Calculated properties

crystal  functional  remark  ΔE_rxn (species adsorbed separately) [eV]
CHC(O)O* → CC(O)O* + H* on Mo(110)  rev-vdW-DF2  not checked against measurements  -0.27
elementary step Ru(CH3C(CH)C(CH2)CH3)(ads) → Ru(ads) + CH3C(CH)C(CH2)CH3(ads) on the Ru(10-11) surface  rev-vdW-DF2  this method puts whole depositions too far uphill  -0.29